Calculated properties

We ran r²SCAN on zirconium dialuminide (ZrAl2) (Fd-3m, #227) and found that its calculated density is 4.57 g/cm3, its decomposition energy ΔEd (compound minus competing phases) is -52 meV atom⁻¹, its cohesion energy is 4.90 eV/atom and its density of states at the Fermi level is 0.21 per eV per atom. In the lab, ZrAl2 (C14, MgZn2 type Laves phase, P63/mmc) shows a density of 4.56 g/cm³ (calculated from X-ray cell). When Tl2TeS2 (Imm2, #44) is calculated with r²SCAN+rVV10, the calculated density is 7.11 g/cm3, the decomposition energy ΔEd (compound minus competing phases) is 33 meV atom⁻¹ and the cohesion energy is 2.94 eV/atom. When indium(I) bromide (InBr) (I41/amd, #141) is calculated with r²SCAN+rVV10, the calculated density is 5.18 g/cm3, the decomposition energy ΔEd (compound minus competing phases) is -18 meV atom⁻¹ and the cohesion energy is 2.80 eV/atom. Measurements on InBr (orthorhombic, Cmcm) find a density of 4.96 g/cm³ (298 K). When Zn2SnGeN4 (Pmn21, #31) is calculated with r²SCAN, the calculated density is 6.36 g/cm3, the decomposition energy ΔEd (compound minus competing phases) is 11 meV atom⁻¹ and the cohesion energy is 3.86 eV/atom.